Ge16S34Te50 glass by r2SCAN+rVV10 (remark: a learned potential made the glass) -> mass density ρm 4.443 g/cc, E-modulus 18.4 GPa, mean coordination number 2.37, bond length (mean) 2.487 Å, energy of formation ΔEf -0.0621 eV per atom
non-crystalline Co68Fe8P24 by DFT (r2SCAN) (remark: a learned potential made the glass) -> mass density ρm 7.822 g/cc, mean coordination number 11.8, bond length (mean) 2.478 Å, energy of formation ΔEf -0.156 eV per atom
SrO/Al2O3-doped HfO2 glass (11 mol% SrO and 10.5 mol% Al2O3) by r2SCAN+rVV10 (remark: a learned potential made the glass) -> mass density ρm 7.971 g/cc, E-modulus 135 GPa, mean cationic coordination number ⟨CN⟩ 6.13, bond length (mean) 2.129 Å, energy of formation ΔEf -3.62 eV per atom
amorphous Al38Ba24Si21La17 oxynitride with 38% N by r2SCAN+rVV10 (remark: a learned potential made the glass) -> mass density ρm 4.431 g/cc, E-modulus 81.1 GPa, mean cationic coordination number ⟨CN⟩ 5.20, bond length (mean) 2.293 Å, energy of formation ΔEf -2.50 eV per atom